Simulation summary

At the DFT-PBEsol level, PdNiGe2 [P21/m, no. 11] (-3.6% uniaxial strain along [001]) shows a mean atomic volume of 14.4 Å^3/atom.

At the HSE06+D3 level, selenium monosulfide [P1, no. 1] shows an average electron effective mass of 0.81 mₑ.

According to TM, monoclinic Pt3Si (-3% biaxial strain in the (100) plane, other dimensions held) has a calculated energy gap of 0.00 eV.

At the DFT-r2SCAN level, CrSO6 [P4/mmm, no. 123] shows a near-Fermi-level density of states (DOS, window half-width ≈ 0.2 eV) of 0.293 states/eV per atom, a spin polarization near E_F of -1.72 % and a largest single-site spin moment (m_max) of 1.338 Bohr magnetons.